crystal & system & method & remark & N$_{contacts}$/A for Ba(film)–Ru(electrode) [per nm²] & min. contact length (film Ba to electrode Ru) [Å] & ⟨d⟩ of Ba(film)–Ru(electrode) contacts [Å] & N$_{contacts}$/A for Ba(film)–Sr(electrode) [per nm²] & min. contact length (film Ba to electrode Sr) [Å] & ⟨d⟩ of Ba(film)–Sr(electrode) contacts [Å] \\
\hline
tetragonal (P4mm) BaTiO$_{3}$(001) sandwiched between RuO$_{2}$-terminated SrRuO$_{3}$(001) electrodes under short-circuit conditions & 17 cation planes thick, ending in BaO, at -1% biaxial strain, cubic perovskite SrRuO3 strained to fit the film, abrupt single-domain model, at the interface that the polarization points away from & r2SCAN+rVV10 & not checked against measurements & 26.0 & 3.44 & 3.44 & 6.5 & 4.03 & 4.03 \\